DD-PBE0 on HSE06 geometries gives the lithium–iron complex (Li$_\text{Ga}$–Fe$_\text{Ga}$) in β-gallium oxide in C2/m (charge 0, spin 5/2, on the Ga site with 4 O at a mean 1.84 Å and the Ga site with 6 O at a mean 2.00 Å, about C1 symmetry, nucleus: Fe with 6 O at 1.73 to 2.11 Å, part of the defect and with the most spin) (remark: transition-metal guests' couplings missed their lab check; the orbital term is left out, and may be large) an A$_{iso}$(⁵⁷Fe) of -15.1 MHz and an anisotropic ⁵⁷Fe hyperfine coupling constant b (A∥ = a + 2b) of -3.33 MHz.